DFT results

1. β-Ga2O3, S(O)-S(O) associate, charge +1, spin 1/2, on the O site with 3 Ga at a mean 1.91 Å and the O site with 3 Ga at a mean 1.91 Å, about Ci symmetry, nucleus: Ga with 5 O at 1.91 to 2.12 Å and 1 S at 2.31 Å, 2.31 Å from the atom with the most spin, mean of 2 alike: HSE06 hybrid DFT (remark: this charge is never the stable one) quadrupole coupling eQVzz/h of ⁶⁹Ga -12.6 MHz, field-gradient asymmetry η 0.50, net spin on the atom (in its Voronoi cell) -0.002 electrons, net s spin on the atom (in its PAW sphere) -0.002 electrons, net p spin on the atom (in its PAW sphere) -0.002 electrons
2. wurtzite GaN, Re(Ga), charge +1, spin 1/2, about Cs symmetry, nucleus: Ga with 4 N at 1.93 to 1.97 Å, 3.15 Å from the atom with the most spin: PBEsol on HSE06 geometries (remark: the sign means little, as η is near 1) quadrupole coupling eQVzz/h of ⁶⁹Ga 9.40 MHz